Computed values

Calculations on amorphous Zr-Cu-Si-Ti alloy (28 at.% Cu, 15 at.% Si and 5 at.% Ti, balance Zr) with r2SCAN meta-GGA (remark: a learned potential made the glass) yield a gravimetric density of 6.553 g/cc, a CN_avg of 12.0, an avg. bond length of 2.950 angstrom and an E_form of -0.257 eV per atom.

With r2SCAN+rVV10, we obtain for amorphous zinc germanium tungsten oxide (Zn0.55Ge0.3W0.15O1.6) (remark: a learned potential made the glass) a gravimetric density of 5.404 g/cc, a Young's modulus E of 72.0 GPa, a ⟨CN_cation⟩ of 4.43, an avg. bond length of 1.899 angstrom and an E_form of -1.80 eV per atom.

Calculations on a-As3Te2 with HSE06 hybrid DFT (remark: a learned potential made the glass) yield a calculated gap without tail states of 1.34 eV.

Calculations on amorphous Ge40S50Te10 with r2SCAN with HSE06's shift (remark: a learned potential made the glass; this method failed a lab check: Tauc gap, between like materials) yield a calculated optical band gap E_g from the Tauc plot of 1.29 eV.

Calculations on amorphous silicon lanthanum zirconium oxide (Si0.52La0.4Zr0.08O1.8) with r2SCAN+rVV10 (remark: a learned potential made the glass) yield a gravimetric density of 4.465 g/cc, a Young's modulus E of 74.7 GPa, a ⟨CN_cation⟩ of 5.50, an avg. bond length of 2.147 angstrom and an E_form of -3.38 eV per atom.

Calculations on amorphous Ga28Ge27Se45 with r2SCAN+rVV10 (remark: a learned potential made the glass) yield a gravimetric density of 4.953 g/cc, a Young's modulus E of 49.5 GPa, a CN_avg of 3.37, an avg. bond length of 2.470 angstrom and an E_form of -0.332 eV per atom.

With r2SCAN+rVV10, we obtain for amorphous Sn80Zn20 oxide (remark: a learned potential made the glass) a gravimetric density of 6.489 g/cc, a Young's modulus E of 120 GPa, a ⟨CN_cation⟩ of 5.61, an avg. bond length of 2.058 angstrom and an E_form of -1.72 eV per atom.

With r2SCAN+rVV10, we obtain for a-Si0.533N0.467:H (25 at.% H, mass density 2.355 g cm⁻³) (remark: a learned potential made the glass) a Young's modulus E of 130 GPa, an avg. bond length of 1.826 angstrom, an E_form of -0.621 eV per atom and a pressure P of -1.5 GPa.